First-principles data

Compound, Space group, System, Functional, Remark, Total spin moment m_s of the cell [μ_B], Largest local spin magnetic moment μ_spin [μ_B]
WMoS3Te, P3m1, "substitutional Sb impurity at the W site (next to 3 S and 3 Te), site fraction 1/6", optB88-vdW, doubtful, 0.000, 0.000